First-principles data

1. Rb2UOCl5 [I4mm]: r2SCAN+U shortest U–O distance 1.81 Å, shortest U–Cl distance 2.57 Å, shortest Rb–Cl distance 3.59 Å
2. Ca-Pd compound Ca5Pd [Pnma]: r2SCAN ρ × λ (worst axis) 32.1 ×10⁻¹⁶ Ω m²